{"compound": "hexagonal W₃VS₄Se₄", "space_group": "P-6m2", "method": "PBE+D3(BJ)", "electronic density of states near the Fermi level (within about 0.4 eV) [states/eV per atom]": 0.218, "spin polarization around the Fermi energy [%]": -24.08, "largest on-site spin moment [Bohr magnetons]": 0.639}
{"compound": "orthorhombic tin copper oxide (Sn₅CuO₆)", "space_group": "Pmm2", "method": "PBE+D3(BJ)", "electronic density of states near the Fermi level (within about 0.4 eV) [states/eV per atom]": 0.175}
{"compound": "SiSe2", "space_group": "Pa-3", "system": "on the lattice of SiS2", "method": "DFT (PBE)", "electronic density of states near the Fermi level (within about 0.4 eV) [states/eV per atom]": 0.255}
{"compound": "tetragonal Co₈Sb₃As", "space_group": "P4mm", "system": "FM spin arrangement", "method": "optB86b-vdW", "electronic density of states near the Fermi level (within about 0.4 eV) [states/eV per atom]": 1.376, "spin polarization around the Fermi energy [%]": -39.46, "largest on-site spin moment [Bohr magnetons]": 1.064}
{"compound": "VP2O7", "space_group": "P21/c", "method": "RPBE", "remark": "doubtful", "electronic density of states near the Fermi level (within about 0.4 eV) [states/eV per atom]": 0.294, "spin polarization around the Fermi energy [%]": 99.89}
{"compound": "hexagonal hafnium zirconium rhenium silicide (HfZrRe₂Si₂)", "space_group": "P-62m", "method": "PW91", "electronic density of states near the Fermi level (within about 0.4 eV) [states/eV per atom]": 0.261}
{"compound": "trigonal Ga₂SbB₃N₆", "space_group": "P3m1", "method": "TPSS", "electronic density of states near the Fermi level (within about 0.4 eV) [states/eV per atom]": 0.139}
{"compound": "monoclinic Si₅GeP₈", "space_group": "Pm", "system": "-3% (010) biaxial strain", "method": "PBE+D3", "electronic density of states near the Fermi level (within about 0.4 eV) [states/eV per atom]": 0.110}
{"compound": "monoclinic tantalum niobium carbide (Ta₈Nb₂C₅)", "space_group": "C2/m", "method": "revPBE", "electronic density of states near the Fermi level (within about 0.4 eV) [states/eV per atom]": 0.308}
{"compound": "TiVGa5", "space_group": "Pmc21", "system": "+2% biaxial strain in the (010) plane, other dimensions held", "method": "TPSS", "electronic density of states near the Fermi level (within about 0.4 eV) [states/eV per atom]": 0.510}
{"compound": "triclinic Ag₂Ga₂SeS₃", "space_group": "P1", "system": "P1 chemical order, 50% hetero-pairs", "method": "DFT (PBEsol)", "electronic density of states near the Fermi level (within about 0.4 eV) [states/eV per atom]": 0.182, "energy relative to the C2 ordering [meV atom⁻¹]": 139.2}
{"compound": "rhombohedral aluminium (Al)", "space_group": "R-3m", "method": "DFT-LDA", "electronic density of states near the Fermi level (within about 0.4 eV) [states/eV per atom]": 0.240}
{"compound": "ZrMo5N6", "space_group": "C2/m", "system": "+1.6% biaxial strain in the (001) plane", "method": "r2SCAN meta-GGA", "electronic density of states near the Fermi level (within about 0.4 eV) [states/eV per atom]": 0.386, "E(ε) − E(0) [meV atom⁻¹]": 9.414, "mean in-plane stress σ∥ (positive = tensile) [GPa]": 9.086}
{"compound": "monoclinic tantalum niobium vanadium carbide (Ta₅NbV₂C₈)", "space_group": "P2/m", "system": "+1.5% [100] uniaxial strain", "method": "DFT-LDA", "electronic density of states near the Fermi level (within about 0.4 eV) [states/eV per atom]": 0.395}
{"compound": "cubic rhenium ditelluride (ReTe₂)", "space_group": "Pa-3", "method": "DFT (PBE)", "remark": "doubtful", "electronic density of states near the Fermi level (within about 0.4 eV) [states/eV per atom]": 1.016}
{"compound": "rhombohedral sodium manganese vanadium oxide (Na₂Mn₃VO₈)", "space_group": "R-3m", "method": "RPBE+U", "electronic density of states near the Fermi level (within about 0.4 eV) [states/eV per atom]": 0.206, "spin polarization around the Fermi energy [%]": 100, "largest on-site spin moment [Bohr magnetons]": 3.543}
{"compound": "elemental bismuth-I", "method": "DFT (PBE)", "remark": "doubtful", "electronic density of states near the Fermi level (within about 0.4 eV) [states/eV per atom]": 0.201}
{"compound": "orthorhombic vanadium cobalt silicide (VCoSi)", "space_group": "Pnma", "system": "sheared by +1.12% between the [001] and [010] axes", "method": "DFT (PBEsol)", "electronic density of states near the Fermi level (within about 0.4 eV) [states/eV per atom]": 0.745, "E(ε) − E(0) [meV atom⁻¹]": 0.599, "τ [GPa]": 1.466}
{"compound": "HfMo5CN5", "space_group": "P3m1", "system": "-4.5% biaxial strain in the (11-20) plane", "method": "revTPSS", "electronic density of states near the Fermi level (within about 0.4 eV) [states/eV per atom]": 0.400}
{"compound": "monoclinic Si₅C₇", "space_group": "Cm", "method": "DFT (PBEsol)", "electronic density of states near the Fermi level (within about 0.4 eV) [states/eV per atom]": 0.096}
{"compound": "orthorhombic tungsten ruthenium oxide (WRu₃O₈)", "space_group": "Pmmm", "system": "+1% (001) biaxial strain", "method": "DFT-LDA", "electronic density of states near the Fermi level (within about 0.4 eV) [states/eV per atom]": 0.755, "E(ε) − E(0) [meV atom⁻¹]": 4.299, "mean in-plane stress σ∥ (positive = tensile) [GPa]": 6.490}
{"compound": "orthorhombic barium bismuth arsenide (Ba₄BiAs)", "space_group": "Cmcm", "system": "+0.75% (100) biaxial strain", "method": "WC", "electronic density of states near the Fermi level (within about 0.4 eV) [states/eV per atom]": 0.555, "E(ε) − E(0) [meV atom⁻¹]": 0.999, "mean in-plane stress σ∥ (positive = tensile) [GPa]": 0.526}
{"compound": "Na9Sn4", "space_group": "Cmcm", "system": "+1.5% shear strain between [010] and [001]", "method": "DFT (PBE)", "electronic density of states near the Fermi level (within about 0.4 eV) [states/eV per atom]": 0.284, "E(ε) − E(0) [meV atom⁻¹]": 0.132, "τ [GPa]": 0.105}
{"compound": "monoclinic tungsten molybdenum telluride (WMoTe₄)", "space_group": "P2₁/m", "system": "-3.6% [010] uniaxial strain", "method": "r2SCAN+D3(BJ)", "electronic density of states near the Fermi level (within about 0.4 eV) [states/eV per atom]": 0.270, "E(ε) − E(0) [meV atom⁻¹]": 9.766, "uniaxial stress (+ tensile, − compressive) [GPa]": -3.049}